- CdZn2S2Se in P63mc, (10-10) surface, 10.3 Å film: r2SCAN meta-GGA EA 3.91 eV
- Pb2CdS2Se in P1, (010) surface, 4.2 Å film: r2SCAN meta-GGA EA 3.31 eV
- SiGe in C2, (100) surface, 3.5 Å film, hydrogen-capped: MS-PBEl EA 2.32 eV
- monoclinic Mg<sub>2</sub>AgInSe<sub>4</sub> (magnesium silver indium selenide) in No. 8, (010)-oriented surface, thickness t = 4.3 Å: HSE06 hybrid DFT EA 3.53 eV
- trigonal Sn<sub>3</sub>As<sub>2</sub>S<sub>6</sub> in No. 147, (10-11)-oriented surface, thickness t = 8.8 Å: HSE06 hybrid DFT EA 3.33 eV
- wurtzite manganese(II) telluride, (11-20)-oriented surface, thickness t = 6.6 Å: r2SCAN meta-GGA (remark: not the ground state) EA 4.19 eV
- Bi3SbS2Te4 in Pm, sheet, 1 layer: rVV10 (remark: doubtful) EA 4.70 eV
- ordered Mg<sub>0.2</sub>Cd<sub>0.8</sub>Se, (010) surface slab, approximately 9 Å thick, {110} in cubic notation, with tellurium replacing the outermost selenium: PBEsol+D3 EA 3.88 eV
- cubic RbKNaSb (rubidium potassium sodium antimonide) in No. 216, (110)-oriented surface, thickness t = 11.5 Å: MS2 EA 1.97 eV
- cubic titanium diselenide (TiSe<sub>2</sub>) in No. 227, (001)-oriented surface, thickness t = 5.0 Å: r2SCAN meta-GGA EA 5.11 eV
- orthorhombic BaLaNO in No. 29, (010)-oriented surface, thickness t = 8.6 Å: r2SCAN meta-GGA EA 0.78 eV
- ordered Cd<sub>0.5</sub>Hg<sub>0.5</sub>S, (100) surface slab, roughly 10 Å in thickness, corresponding to a {110} face of the cubic parent: HSE06 hybrid DFT EA 4.36 eV